With SevenNet-l3i5 (machine-learned potential), we obtain for ZnCuTe2 in P3m1, trigonal a Voigt–Reuss–Hill shear modulus of 9.29 GPa, an isotropic Young's modulus in the Voigt–Reuss–Hill (VRH) scheme of 26.08 GPa, an elastic stiffness coefficient c11 of 57.61 GPa, an elastic stiffness coefficient c12 of 43.36 GPa, an elastic stiffness coefficient c13 of 32.57 GPa and an elastic stiffness coefficient c33 of 75.06 GPa.

Calculations on Al9NiRu2Ta4 in P4mm, tetragonal with r2SCAN meta-GGA yield an atomic volume of 15.1 Å^3/atom.